First-principles data

[DFT-r2SCAN] MoPd2Cu (#123): formation energy per atom = -0.07 eV atom⁻¹
[r²SCAN+rVV10] RbK2InCl4 (#10): formation energy per atom = -1.94 eV atom⁻¹
[DFT-r2SCAN] Y5AgGa4 (#123): formation energy per atom = -0.58 eV atom⁻¹
[r²SCAN+rVV10] LiAg2CuBr4 (#31): formation energy per atom = -0.68 eV atom⁻¹
[DFT-r2SCAN] Ti6ZnAl (#123): formation energy per atom = -0.20 eV atom⁻¹
[DFT-r2SCAN] CaY3Mg6 (P21/m): formation energy per atom = -0.08 eV atom⁻¹
[r²SCAN+U] NaCu4O(PO4)2Cl (#14): formation energy per atom = -1.70 eV atom⁻¹
[DFT-r2SCAN] Y3Ir2In (#123): formation energy per atom = -0.80 eV atom⁻¹